Computed values

| Crystal | Case | Theory | Remark | Electron–dopant coupling strength (RMS matrix element × cell volume, Δk = 0.40 Å⁻¹, 0.54 eV from the CB edge) [eV Å³] |
|---|---|---|---|---|
| ZnO:Al (P6₃mc) with [Al] = 5.9×10²⁰ cm⁻³ (1.39% of Zn sites) | periodic array of neutral dopants, at the undoped r2SCAN lattice, no spin-orbit coupling | TASK on r2SCAN geometries | not checked against measurements | 50 |